First-principles data

* cubic Hf<sub>3</sub>NbH<sub>8</sub> (Pm-3m): derived from the RPA on formation and cohesion (on r2SCAN's orbitals) ΔE<sub>f</sub> per H atom (RPA) -0.53 eV
* Cu3SiTe (R-3m): r2SCAN+rVV10 net magnetic moment μ 0.0 μ_B/atom
* trigonal Ca<sub>2</sub>Mg<sub>3</sub>ZnP<sub>4</sub> (P-3m1), (02-21) surface: r2SCAN surface energy per unit area 0.6 J/m^2
* tetragonal ThFeSi (P4/nmm), double counting: fixed, bands: pbesol, kelvin: 600: PBEsol+DMFT at 600 K with a fixed double counting, paramagnetic DMFT gap in the paramagnetic phase 0.0 eV, DMFT mass renormalization 1.22, DMFT Sommerfeld coefficient per mole of formula units 8.8 mJ/(mol K²), largest long-lived local moment along one axis in paramagnetic DMFT 0.27 μ_B, max. local √⟨m_z²⟩ (DMFT) 1.72 μ_B
* orthorhombic Cu<sub>5</sub>AuSnGe (Pmm2), (201) surface: r2SCAN surface energy per unit area 0.9 J/m^2
* tetragonal Ba<sub>2</sub>Ni<sub>2</sub>O<sub>5</sub> (I4<sub>1</sub>/amd): r2SCAN (remark: not an altermagnet) spin polarisation of the current along its most favourable direction 0.00 %, maximal altermagnetic spin-splitting energy 0.00 eV, mean altermagnetic band splitting 0.000 eV
* hexagonal NbBeB (P-6m2), (11-22) surface: r2SCAN surface energy per unit area 3.6 J/m^2
* tetragonal Ba<sub>2</sub>O(O<sub>2</sub>) (P4/nmm): r2SCAN theoretical density 5.74 g cm⁻³, E<sub>compound</sub> − E<sub>competing</sub> phases 20 meV/atom, crystal binding energy relative to isolated atoms 4.86 eV atom⁻¹
* orthorhombic Ca<sub>2</sub>SnS<sub>4</sub> (Cmcm), (112) surface: r2SCAN+rVV10 ionization potential (IP) 5.7 eV
* tetragonal Cu<sub>2</sub>BeO<sub>3</sub> (P-4m2): r2SCAN+U shear modulus G 42 GPa, E-modulus 117 GPa
* trigonal Al<sub>4</sub>Nb<sub>3</sub>O<sub>13</sub>F (P3): HSE06 theoretical band-gap energy 4.9 eV
* hexagonal MgTiO<sub>2</sub> (P6<sub>3</sub>/mmc): r2SCAN+U net magnetic moment μ 0.0 μ_B/atom